Calculated properties

C4H8Br4Si (P-421c) was studied in r2SCAN+rVV10, where its Bader volume averaged over Si sites equals 4.4 Å^3, its Bader volume averaged over C sites equals 12.6 Å^3, its Bader volume averaged over H sites equals 5.9 Å^3 and its Bader volume averaged over Br sites equals 36.5 Å^3.

LaPt2Ga (Pnma) was studied in r2SCAN, where its Bader volume averaged over La sites equals 20.7 Å^3, its Bader volume averaged over Pt sites equals 24.6 Å^3 and its Bader volume averaged over Ga sites equals 13.4 Å^3.

Ba2 O1 Se1 (Cmc21) was studied in r2SCAN+rVV10, where its Bader volume averaged over Ba sites equals 30.2 Å^3, its Bader volume averaged over O sites equals 22.5 Å^3 and its Bader volume averaged over Se sites equals 44.2 Å^3.

Within r2SCAN, Ga3 O1 Sr6 (Cmc21) is found to have a Bader volume averaged over Sr sites of 26.0 Å^3, a Bader volume averaged over Ga sites of 57.4 Å^3 and a Bader volume averaged over O sites of 21.1 Å^3.

SrIrPtGa2 (P4/nmm) was studied in r2SCAN, where its Bader volume averaged over Sr sites equals 17.5 Å^3, its Bader volume averaged over Ir sites equals 23.1 Å^3, its Bader volume averaged over Pt sites equals 27.5 Å^3 and its Bader volume averaged over Ga sites equals 14.4 Å^3.

Within r2SCAN+rVV10, Rb2YGaCl6 (R-3) is found to have a Bader volume averaged over Rb sites of 30.3 Å^3, a Bader volume averaged over Y sites of 13.7 Å^3, a Bader volume averaged over Ga sites of 22.6 Å^3 and a Bader volume averaged over Cl sites of 35.3 Å^3.

Within r2SCAN+U, Ca2 Hf1 Mo1 O6 (P21/c) is found to have a Bader volume averaged over Ca sites of 11.6 Å^3, a Bader volume averaged over Hf sites of 9.8 Å^3, a Bader volume averaged over Mo sites of 10.5 Å^3 and a Bader volume averaged over O sites of 13.4 Å^3.

Within r2SCAN, Cu4 Se3 Tl1 (P4/mmm) is found to have a Bader volume averaged over Tl sites of 28.7 Å^3, a Bader volume averaged over Cu sites of 13.3 Å^3 and a Bader volume averaged over Se sites of 24.5 Å^3.

Al2 Cu1 Zr2 (C2/m) was studied in r2SCAN, where its Bader volume averaged over Zr sites equals 16.9 Å^3, its Bader volume averaged over Cu sites equals 22.6 Å^3 and its Bader volume averaged over Al sites equals 16.9 Å^3.

Within r2SCAN+rVV10, ordered CdBr1.5Cl0.5 (Pm) is found to have a Bader volume averaged over Cd sites of 16.6 Å^3, a Bader volume averaged over Br sites of 34.3 Å^3 and a Bader volume averaged over Cl sites of 30.3 Å^3.

Within r2SCAN, Al3 Ca1 Pd2 (P6/mmm) is found to have a Bader volume averaged over Ca sites of 13.7 Å^3, a Bader volume averaged over Pd sites of 27.2 Å^3 and a Bader volume averaged over Al sites of 13.1 Å^3.

Rb4CaCl6 (R-3c) was studied in r2SCAN+rVV10, where its Bader volume averaged over Rb sites equals 27.9 Å^3, its Bader volume averaged over Ca sites equals 12.8 Å^3 and its Bader volume averaged over Cl sites equals 35.5 Å^3.